[r2SCAN+rVV10] freestanding HfO2 membrane with (111) faces and 5 cation layers, derived from the monoclinic P21/c polymorph, oxygen replaced with nitrogen on both faces, 1 × (3 out, 2 in) per face per 49 Å² cell (remark: the same calculation in HSE06 missed its lab check; the k-mesh can miss a band edge): mean bulk-based ionization potential (IP) of the top and bottom surfaces = 6.64 eV
[r2SCAN+rVV10] a free-standing (010) film of 6 cation layers cut from polar orthorhombic (Pca21) ZrO2, polar axis c, at +1.5% biaxial strain, bare (remark: the same calculation in HSE06 missed its lab check; it may have no barrier to the lower form; only metastable; the k-mesh can miss a band edge): mean bulk-based ionization potential (IP) of the top and bottom surfaces = 7.77 eV